DFT results

| Compound | System | Method | Remark | Result |
|---|---|---|---|---|
| (111) face of bare nickel | ordered monolayer of the phosphonic acid C12H11O3P (R-PO(OH)2 → RPO3H* + ½ H2, R = biphenyl-4-yl), 4.81 × 10¹⁴ molecules/cm², 2 per cell | rev-vdW-DF2 | - | mean number of bonds to the surface 2 per molecule; mean bond length from the molecule's O to the surface's Ni 1.96 Å |
| a-In–Ga–Zn–O with cation ratio In:Ga:Zn = 3:1:1 | In atom (bonded to 6 O at 2.12 to 2.32 Å), pristine, quenched model 5 | r²SCAN | such values missed their lab check, which had only other elements; a learned potential made the glass | quadrupole coupling C_Q of ¹¹⁵In 127 MHz; field-gradient asymmetry η 0.52 |